{"formula": "tetragonal SrC2", "sg": "I4/mmm", "case": "gap: HSE06, wavelength: 225, period: 100, width: 30, height: 150", "xc": "Meep, on r2SCAN with the gap of HSE06", "wire grid's extinction ratio at 225 nm [dB]": 7.8, "wire grid's transmittance at 225 nm [%]": 70}